Computed values

trigonal KLiBe2Sb2 (P-3m1) | r²SCAN | m_e* 0.38 mₑ
tetragonal LiK3S2 (P-4m2) | r²SCAN | m_e* 0.38 mₑ
trigonal zinc titanium nitride (P3m1) | r²SCAN | m_e* 1.69 mₑ
monoclinic BiIn2LaTe6 (Cm) | HSE06+D3(BJ) | m_e* 0.23 mₑ
monoclinic Na2Li2Zn2Se3S (Cm) | r²SCAN | m_e* 0.19 mₑ
SnZn4Se5 (I-4m2) | optB88-vdW (remark: doubtful) | m_e* 0.39 mₑ
InGa2AlSb2As2 (Amm2) | HSE06 (remark: doubtful) | m_e* 0.06 mₑ
rhombohedral Al6Sn5 (R-3c) | r²SCAN | m_e* 0.19 mₑ
Mg2Zn4SeTe5 (P3m1) | PBEsol+D3(BJ)+U | m_e* 0.15 mₑ
rhombohedral CaLa2SnO6 (R3) | r²SCAN | m_e* 0.70 mₑ
orthorhombic K2Ag2ZrS4 (C222) | r²SCAN | m_e* 0.43 mₑ
orthorhombic Ga2B4N3P3 (C222) | PBEsol (remark: doubtful: the gap is so narrow that the bands may be inverted) | m_e* 0.23 mₑ
rhombohedral Lu2OSeF2 (R-3m) | r2SCAN+rVV10 | m_e* 1.14 mₑ
cubic YRhTe (F-43m) | HSE06 | m_e* 0.18 mₑ
rhombohedral Ca2HgZnS4 (R3m) | r²SCAN | m_e* 0.22 mₑ
SrGaAlTeSe3 (Aem2) | r2SCAN+D3(BJ)-ATM+SOC | m_e* 0.34 mₑ
MgBeZn4Te6 (P3m1) | PBEsol+U | m_e* 0.13 mₑ
monoclinic cadmium metaniobate (C2/m) | MVS | m_e* 1.47 mₑ
Rb2Mg2AsSb (P4mm) | N12 | m_e* 0.13 mₑ
trigonal Sr2H3Br (P-3m1) | HSE06 (remark: doubtful) | m_e* 0.51 mₑ
orthorhombic SnGeSeTe (Pmn21) | rVV10 | m_e* 0.24 mₑ
SnPbZn2SeTe3 (Pm) | r²SCAN | m_e* 0.25 mₑ
monoclinic In3GaSeS3 (Pm) | r²SCAN | m_e* 0.41 mₑ
rhombohedral LiYTe2 (R-3m) | LMBJ | m_e* 0.41 mₑ
ScSbO4 (P21/c) | LDA | m_e* 0.48 mₑ
BeAgAuSiS4 (I-4) | PBEsol | m_e* 0.22 mₑ
cubic TiAuGa (F-43m) | WC | m_e* 0.70 mₑ
cubic Au3VTe4 (P-43m) | r²SCAN (remark: doubtful) | m_e* 1.43 mₑ
hexagonal RbBaP (P63/mmc) | AM05 | m_e* 0.28 mₑ
orthorhombic Ba4In2AlGaO10 (Imm2) | AM05 | m_e* 0.28 mₑ
monoclinic ScInN2 (P2/m) | TASK | m_e* 0.51 mₑ
InSiTe3 (R-3) | r2SCAN+D3(BJ) | m_e* 0.34 mₑ